{"formula": "Ni₂Au", "sg": "#227", "xc": "r2SCAN", "mean atomic volume [Å^3/atom]": 12.6}
{"formula": "ZrTiPbO₂", "sg": "#63", "xc": "PBEsol", "remark": "doubtful", "mean atomic volume [Å^3/atom]": 15.2}
{"formula": "B2 RhIn", "xc": "LDA", "remark": "without LO-TO splitting", "highest Γ-point phonon frequency [1/cm]": 181}
{"formula": "KScPo₂", "sg": "#194", "xc": "LDA", "calculated lowest direct bandgap [eV]": 0.999}
{"formula": "SnPbSi", "sg": "#44", "xc": "LDA", "K_0 [GPa]": 51}
{"formula": "SnTe₂ (tin ditelluride)", "sg": "#139", "xc": "SCAN+rVV10", "mean density of states in a window of roughly ±0.2 eV centred on E_F [states/eV per atom]": 0.568}
{"formula": "Sc₃ZnAl₂", "sg": "#123", "xc": "r2SCAN", "remark": "doubtful", "room-temperature resistivity [μΩ-cm]": 21.5}
{"formula": "wurtzite beryllium oxide", "case": "[11̄00]–[112̄0] shear strain: +2.25%", "xc": "HSE06+BSE", "E_b (lowest direct exciton) [eV]": 0.658, "excitation energy of the lowest-lying bright excitonic state [eV]": 8.892, "n_BSE(589 nm)": 1.792, "observed": "unstrained BeO (hexagonal, P63mc): refractive index = 1.719 (293 K); unstrained BeO (wurtzite, P63mc): exciton binding energy = 175 meV"}